[HSE06] monoclinic HfO2 (space group P21/c, no. 14), copper substitutional on hafnium (remark: a further charge may be stable; this method missed its lab check): highest stable charge = 2 e
[HSE06-D3(BJ)//r2SCAN+rVV10] low-cristobalite SiO2(101) carrying 4.9 single (Q³) SiOH groups per 100 Å², reaction O-SiH3* + glycol → O-SiH2(OCH2CH2OH)* + H2 (co-reactant's ligand exchange; following O-H* + SiH3(NiPr2) → O-SiH3* + HNiPr2; the grafted Si is bonded to one O of the surface), A_cell = 1.63 nm²: computed gap of the thin slab with its surface states (before the step) = 7.51 eV, highest occupied level of the slab (before the step, relative to vacuum) = -8.85 eV, lowest unoccupied level of the slab (before the step, relative to vacuum) = -1.34 eV, computed gap of the thin slab with its surface states (at the transition state) = 6.08 eV, computed gap of the thin slab with its surface states (after the step, with any gaseous product gone) = 7.46 eV, highest occupied level of the slab (after the step, with any gaseous product gone, relative to vacuum) = -8.25 eV